Task: estimate the r²SCAN result for indium-doped HfO₂ in the polar Pca2_1 phase, In on 6.25% of cation sites with compensating V_O on 1.56% of O sites (stress-free, one quasi-random Hf30In2O63 cell) (remark: not checked against measurements).
Answer: bulk modulus (Voigt–Reuss–Hill average) 218 GPa and Hill shear modulus, GH 109 GPa

Task: estimate the HSE result for calcium-doped Hf₀.₂₅Zr₀.₇₅O₂ in the polar Pca2_1 phase, Ca on 3.12% of cation sites with compensating V_O on 1.56% of O sites (stress-free, one quasi-random Zr24Hf7CaO63 cell) (remark: not checked against measurements).
Answer: bulk modulus (Voigt–Reuss–Hill average) 207 GPa and Hill shear modulus, GH 103 GPa

Task: estimate the r2SCAN+rVV10 result for m-phase Hf₀.₅Zr₀.₅O₂ (P21/c) with a tin content of 37.5% of all cations (stress-free, one quasi-random Sn12Hf10Zr10O64 cell) (remark: not checked against measurements; the monoclinic phase is strongly distorted).
Answer: bulk modulus (Voigt–Reuss–Hill average) 168 GPa and Hill shear modulus, GH 68 GPa

Task: estimate the r2SCAN+rVV10 result for barium-doped Hf₀.₂₅Zr₀.₇₅O₂ in the polar Pca2_1 phase, Ba on 6.25% of cation sites with compensating V_O on 3.12% of O sites (stress-free, one quasi-random Zr23Hf7Ba2O62 cell) (remark: not checked against measurements).
Answer: bulk modulus (Voigt–Reuss–Hill average) 182 GPa and Hill shear modulus, GH 95 GPa

Task: estimate the r²SCAN result for magnesium-doped HfO₂ in the polar Pca2_1 phase, Mg on 3.12% of cation sites with compensating V_O on 1.56% of O sites (stress-free, one quasi-random Hf31MgO63 cell) (remark: not checked against measurements).
Answer: bulk modulus (Voigt–Reuss–Hill average) 213 GPa and Hill shear modulus, GH 111 GPa

Task: estimate the DFT-LDA result for gallium-doped Hf₀.₅Zr₀.₅O₂ in the polar Pca2_1 phase, Ga on 18.8% of cation sites with compensating V_O on 4.69% of O sites (stress-free, one quasi-random Hf13Zr13Ga6O61 cell) (remark: not checked against measurements).
Answer: bulk modulus (Voigt–Reuss–Hill average) 186 GPa and Hill shear modulus, GH 82 GPa

Task: estimate the r2SCAN+rVV10 result for Ba- and Ta-codoped o-Hf₀.₅Zr₀.₅O₂ (Pca2₁), Ba at 6.25% and Ta at 12.5% of the cation sublattice (stress-free, one quasi-random Hf13Zr13Ta4Ba2O64 cell) (remark: not checked against measurements).
Answer: bulk modulus (Voigt–Reuss–Hill average) 188 GPa and Hill shear modulus, GH 98 GPa

Task: estimate the r2SCAN+rVV10 result for Yb-doped monoclinic HfO₂ (P21/c) with Yb on 18.8% of cation sites and charge-compensating vacancies on 4.69% of O sites (stress-free, one quasi-random Hf26Yb6O61 cell) (remark: not checked against measurements).
Answer: bulk modulus (Voigt–Reuss–Hill average) 184 GPa and Hill shear modulus, GH 90 GPa

Q: What does r2SCAN+rVV10 give for cerium-doped tetragonal-phase HfO₂ (P42/nmc), doping level 37.5% of cation sites (stress-free, one quasi-random Hf20Ce12O64 cell) (remark: not checked against measurements; the tetragonal cell is distorted, and is tetragonal only on average)?
A: The bulk modulus (Voigt–Reuss–Hill average) is 192 GPa and the Hill shear modulus, GH is 74 GPa.

Task: estimate the DFT-LDA result for polar orthorhombic (Pca21) ZrO2 with La on 12.5% of the cation sites and Ta on 12.5% of the cation sites (stress-free, one quasi-random Zr24La4Ta4O64 cell) (remark: not checked against measurements; uncertain, as one strain is very soft).
Answer: bulk modulus (Voigt–Reuss–Hill average) 190 GPa and Hill shear modulus, GH 84 GPa

Q: What does DFT-LDA give for gallium-doped Hf₀.₇₅Zr₀.₂₅O₂ in the polar Pca2_1 phase, Ga on 6.25% of cation sites with compensating V_O on 1.56% of O sites (stress-free, one quasi-random Hf23Zr7Ga2O63 cell) (remark: not checked against measurements)?
A: The bulk modulus (Voigt–Reuss–Hill average) is 223 GPa and the Hill shear modulus, GH is 101 GPa.

Task: estimate the DFT-LDA result for polar orthorhombic (Pca21) Hf0.5Zr0.5O2 with Te on 6.25% of the cation sites (stress-free, one quasi-random Hf15Zr15Te2O64 cell) (remark: not checked against measurements).
Answer: bulk modulus (Voigt–Reuss–Hill average) 224 GPa and Hill shear modulus, GH 110 GPa

Q: What does GGA-PBEsol give for polar orthorhombic (Pca21) HfO2 with Al on 6.25% of the cation sites, compensating vacancies on 1.56% of the O sites and uncompensated vacancies on 1.56% of the O sites (stress-free, one quasi-random Hf30Al2O62 cell) (remark: not checked against measurements)?
A: The bulk modulus (Voigt–Reuss–Hill average) is 203 GPa and the Hill shear modulus, GH is 96 GPa.

Q: What does r2SCAN+rVV10 give for yttrium-doped Hf₀.₅Zr₀.₅O₂ in the polar Pca2_1 phase, Y on 18.8% of cation sites with compensating V_O on 4.69% of O sites (stress-free, one quasi-random Hf13Zr13Y6O61 cell) (remark: not checked against measurements; the polar phase is strongly distorted; a more distorted form of the stress-free polar phase is lower)?
A: The bulk modulus (Voigt–Reuss–Hill average) is 204 GPa and the Hill shear modulus, GH is 90 GPa.

Q: What does r2SCAN+rVV10 give for monoclinic (P21/c) ZrO2 with Ce on 6.25% of the cation sites, with the dopants filling adjacent cation planes in turn, normal to the polar phase's b axis (stress-free, Zr30Ce2O64 cell) (remark: not checked against measurements)?
A: The bulk modulus (Voigt–Reuss–Hill average) is 156 GPa and the Hill shear modulus, GH is 89 GPa.

Q: What does DFT-LDA give for cadmium-doped Hf₀.₅Zr₀.₅O₂ in the polar Pca2_1 phase, Cd on 6.25% of cation sites with compensating V_O on 3.12% of O sites (stress-free, one quasi-random Hf15Zr15Cd2O62 cell) (remark: not checked against measurements)?
A: The bulk modulus (Voigt–Reuss–Hill average) is 219 GPa and the Hill shear modulus, GH is 98 GPa.

Q: What does DFT-LDA give for La- and H-doped o-ZrO₂ (Pca2₁), La on 6.25% of cation sites and H on 3.12% of anion sites (stress-free, one quasi-random Zr30La2O62H2 cell) (remark: not checked against measurements)?
A: The bulk modulus (Voigt–Reuss–Hill average) is 211 GPa and the Hill shear modulus, GH is 101 GPa.

Task: estimate the HSE result for orthorhombic Pca2_1 Hf₀.₅Zr₀.₅O₂ with Gd and Sc on 3.12% and 3.12% of the cation sites and compensating V_O on 1.56% of the O sites (stress-free, one quasi-random Hf15Zr15GdScO63 cell) (remark: not checked against measurements).
Answer: bulk modulus (Voigt–Reuss–Hill average) 210 GPa and Hill shear modulus, GH 105 GPa

Q: What does r2SCAN+rVV10 give for (Ba, W) co-doped monoclinic ZrO₂ (P21/c) with 6.25% Ba and 6.25% W on the cation sites (stress-free, one quasi-random Zr28Ba2W2O64 cell) (remark: not checked against measurements)?
A: The bulk modulus (Voigt–Reuss–Hill average) is 176 GPa and the Hill shear modulus, GH is 63 GPa.

Q: What does r2SCAN+rVV10 give for tetragonal (P42/nmc) Hf0.5Zr0.5O2 with La on 6.25% of the cation sites, Ce on 3.12% of the cation sites and compensating vacancies on 1.56% of the O sites (stress-free, one quasi-random Zr15Hf14La2CeO63 cell) (remark: not checked against measurements)?
A: The bulk modulus (Voigt–Reuss–Hill average) is 198 GPa and the Hill shear modulus, GH is 67 GPa.

Q: What does GGA-PBEsol give for Ti-alloyed polar Pca2₁ Hf₀.₅Zr₀.₅O₂ with Ti on 25% of cation sites (stress-free, one quasi-random Hf12Zr12Ti8O64 cell) (remark: not checked against measurements)?
A: The bulk modulus (Voigt–Reuss–Hill average) is 155 GPa and the Hill shear modulus, GH is 91 GPa.

Q: What does r2SCAN+rVV10 give for HfO₂ in the tetragonal P42/nmc phase with 6.25% gadolinium and 6.25% tantalum substitution on the cation sublattice (stress-free, one quasi-random Hf28Gd2Ta2O64 cell) (remark: not checked against measurements; the tetragonal cell is distorted, and is tetragonal only on average)?
A: The bulk modulus (Voigt–Reuss–Hill average) is 199 GPa and the Hill shear modulus, GH is 61 GPa.

Q: What does DFT-LDA give for polar orthorhombic (Pca21) HfO2 with Al on 6.25% of the cation sites and compensating vacancies on 1.56% of the O sites, with the dopants filling adjacent cation planes in turn, normal to the polar phase's c axis (stress-free, Hf30Al2O63 cell) (remark: not checked against measurements)?
A: The bulk modulus (Voigt–Reuss–Hill average) is 222 GPa and the Hill shear modulus, GH is 110 GPa.

Task: estimate the r2SCAN+rVV10 result for (Y, Nb) co-doped monoclinic ZrO₂ (P21/c) with 12.5% Y and 12.5% Nb on the cation sites (stress-free, one quasi-random Zr24Y4Nb4O64 cell) (remark: not checked against measurements).
Answer: bulk modulus (Voigt–Reuss–Hill average) 147 GPa and Hill shear modulus, GH 86 GPa